SiSbTe3 (Cm, no. 8) (Cm-ordered, unlike-pair fraction 63%) was studied in r²SCAN+rVV10, where its cell volume per atom equals 29.6 Å3/atom.
Within r2SCAN, V2Mn3CoPb2 (R3m, no. 160) is found to have a cell volume per atom of 13.8 Å3/atom.